{"compound": "monoclinic HfPdAu", "space_group": "#12", "method": "r2SCAN", "maximum ρλ over the transport axes [×10⁻¹⁶ Ω m²]": 18.5}
{"compound": "K2CeMgSe4", "space_group": "P2/m", "method": "r²SCAN+rVV10 shifted to the HSE06 gap", "calculated E_onset − Eg [eV]": 0.42, "E_onset (direct absorption, α = 10/μm) [eV]": 2.42, "coefficient of direct absorption for 589 nm light [per μm]": 0.00, "ideal solar cell efficiency η (thickness L = 0.5 μm, direct absorption) [%]": 14.0}
{"compound": "hexagonal Ag2Au7", "space_group": "#189", "method": "r2SCAN", "shear modulus μ [GPa]": 17.2, "Young modulus [GPa]": 49.7, "negative ratio of transverse to axial strain": 0.44, "ρ_calc [g cm⁻³]": 16.7, "B [GPa]": 138, "universal anisotropy index A^U": 2.9}
{"compound": "tetragonal Ba2ZnIn4Al3", "space_group": "#115", "method": "r2SCAN", "real part of the dielectric function at 633 nm": 0.88, "imaginary part of the dielectric function at 633 nm": 28}